Simulation summary

When gallium-site nickel (Ni_Ga) in α-GaN is calculated with r2SCAN meta-GGA, the number of unpaired electrons in the 0 charge state is 3, the number of unpaired electrons in the -1 charge state is 2, the Ni site-projected magnetic moment inside the PAW augmentation sphere, defect charge 0 is 1.77 μB and the Ni site-projected magnetic moment inside the PAW augmentation sphere, defect charge -1 is 1.56 μB.

We ran harmonic transition-state theory on RPBE//rev-vdW-DF2 on the reaction RuCp2* + H* → Ru(Cp)* + CpH* on Ru/Si-terminated CsCl-type RuSi(110) (remark: the path may rise further; only an estimate, as no saddle converged) and found that its log10 of the forward rate constant in s⁻¹ at 200 °C, per site at unit coverages is 11.3, its log10 of the forward rate constant in s⁻¹ at 300 °C, per site at unit coverages is 11.4, its log10 of the forward rate constant in s⁻¹ at 400 °C, per site at unit coverages is 11.5 and its log₁₀(k_−1/s⁻¹), reverse step, per site with θ = 1 for each reacting adsorbate, T = 300 °C is 9.9.

We ran HSE06 on r2SCAN geometries on an O atom (neighbours Ga at 1.89 Å (which has 5 O), In at 2.09 Å (5 O), In at 2.16 Å (4 O); 2.68 Å from the defect) at an O vacancy (charge +1; the missing O was bonded to 1 In and 2 Ga; nearest metals In at 2.1 Å, Ga at 2.1 Å, Ga at 2.8 Å, Ga at 3.2 Å and Ga at 3.3 Å) in a-InGaZnO (In:Ga:Zn = 1:3:2) (remark: not checked against measurements; a learned potential made the glass; it may ionize in a larger cell; this form is never the stable one in HSE06) and found that its isotropic ¹⁷O hyperfine constant a_iso is -115 MHz, its smallest-magnitude ¹⁷O A-tensor principal component is -107 MHz, its intermediate-magnitude principal value of the ¹⁷O hyperfine tensor is -107 MHz and its largest-magnitude principal component of the oxygen-17 hyperfine interaction is -132 MHz.

When Ti on Al's site in In3AlAs4 [P-43m] (an ordered alloy) is calculated with r2SCAN+rVV10 with HSE06 band edges (remark: this method missed its lab check), the maximum stable charge state, q_max is 1 e and the lower limit of the stable charge states is 0.00 e.

When an O vacancy (charge +1; the missing O was bonded to 2 In, 1 Ga and 1 Zn; nearest metals Ga at 1.6 Å, Zn at 2.0 Å, In at 2.1 Å, In at 2.5 Å and Zn at 3.3 Å) in amorphous InGaZnO4 generated with a cooling rate of 3 K/ps is calculated with HSE06 hybrid DFT (remark: not checked against measurements; a learned potential made the glass), the ΔE vs. the mean of the q+1 and q−1 charge states (state q never stable if ΔE > 0) is 0.46 eV.

When H atom transfer from adsorbed CH2CHCH to the Si-terminated NiSi2(111) surface, leaving CHCHCH* is calculated with harmonic transition-state theory on r2SCAN+rVV10//rev-vdW-DF2 (remark: the same calculation in rev-vdW-DF2 missed its lab check on barriers), the log10 of the forward rate coefficient in s⁻¹ at 200 °C is 1.5, the log10 of the forward rate coefficient in s⁻¹ at 300 °C is 3.5, the log10 of the forward rate coefficient in s⁻¹ at 400 °C is 4.9 and the log₁₀(k_−1/s⁻¹), reverse step, per site with θ = 1 for each reacting adsorbate, T = 300 °C is 5.2.

We ran r2SCAN meta-GGA on a self-supporting film (orientation (110), thickness 0.67 nm) of Mo [Im-3m] (3 atomic layers thick, top surface covered by an ordered fluorine overlayer at 7.1 atoms nm⁻²) (remark: this method missed its lab check on elements' work functions) and found that its mean work function φ (upper and lower surfaces) is 4.99 eV.

We ran RPBE//r2SCAN+rVV10 on the reaction Bi (adatom) + As (top layer) → Bi (top layer) + As (adatom) (an adatom's exchange into the top layer) on clean As-terminated Si(001)-(2×1) (2.36 nm² slab cell) (remark: not checked against measurements) and found that its E_a is 1.60 eV and its reverse reaction barrier is 0.77 eV.

We ran RPBE on F at the (10-11)[1-210] symmetric tilt grain boundary in hcp Ru (one solute atom per 0.66 nm²) (remark: only its sign in r2SCAN was checked against measurements) and found that its Δ(2γ_int) per solute atom in the Rice-Wang model, solute in the as-cleaved position (negative = embrittling) is -3.21 eV.

When the gas-phase dissociative ionization e⁻ + Se(OEt)2 → Se(OEt)⁺ + OEt + 2 e⁻ is calculated with r2SCAN-D4//ωB97X-D3(BJ) (remark: not checked against measurements; a structure keeps a stray imaginary mode), the thermochemical threshold E_th(0 K) is 10.66 eV.

We ran HSE06 hybrid DFT on La on C's site in 4H-SiC [P63mc] (4H polytype, hexagonal (h) C site, charge -1, La relaxed off the site) (remark: from a small supercell, whose images affect the defect strongly) and found that its distance r(La–Si) to the nearest Si (counting atoms neighbouring La or its initial position) is 2.61 Å, its longitudinal spring constant between lanthanum and its nearest silicon atom among the neighbors of its relaxed and initial positions is 9.5 eV/Å², its lanthanum–carbon separation (2 closest C atoms neighbouring La or its initial position) is 2.62 Å, its La–C bond-stretching force constant k (2 closest C among the neighbours of La and of its original site) is 2.2 eV/Å², its distance r(La–Si) for the 2nd to 3rd nearest of the Si atoms adjacent to La or to its site before relaxation is 2.68 Å and its spring constant for stretching between lanthanum and each of the 2nd through 3rd closest silicon atoms adjacent to it or to its initial position is 8.3 eV/Å².

When boron-site lithium (Li_B) in hexagonal BN (Δμ_i = 0 for all elements, relative to the elemental phases) is calculated with rev-vdW-DF2 with HSE06 band edges (remark: not converged with the cell's size; not checked against measurements), the defect formation energy with E_F halfway between the VBM and CBM is 6.08 eV and the ground-state defect charge for E_F − E_V = E_g/2 is -1 e.